Computed values

DFT-r2SCAN run on KInGe2O6 (space group #15) finished: V/N = 13.4 Å³/atom
DFT-HSE06 run on Rb2LiBiF6 (space group #123) finished: magnetic moment = 0.00 μ_B/atom
anisotropic Eliashberg theory in PBEsol run on TaRu3H (space group #221) finished: T_c obtained by solving the anisotropic Eliashberg equations = 4.4 K
DFT-r2SCAN run on KY(TeO3)2 (space group Pnma) finished: magnetic moment = 0.00 μ_B/atom
DFT-r2SCAN run on Pb2Pt3O8 (space group #166) finished: ΔH_f = -0.83 eV/atom
DFT-r2SCAN run on KLaSnSe4 (space group P21) finished: V/N = 32.4 Å³/atom
r2SCAN+rVV10 run on Na3VO4 (space group #31) finished: density = 2.64 g/cm³, ΔE vs. competing phases = -74 meV atom⁻¹, cohesive energy E_c = 4.82 eV/atom; vs experiment: Na3VO4 (cubic): density 2.722 g/cm³
DFT-r2SCAN run on VCoB2 (space group #62) finished: root mean square Fermi velocity = 1.57 10⁵ m/s